First-principles data

Calculations on amorphous Si93Sr7 oxynitride with 90% N with r²SCAN (remark: a learned potential made the glass) yield a low-frequency dielectric constant of 8.873. With r²SCAN, we obtain for a-Si–Ge–Sr–O (18.2 at.% Si, 11.6 at.% Ge, 5.3 at.% Sr and 64.9 at.% O) (remark: a learned potential made the glass) a low-frequency dielectric constant of 5.933.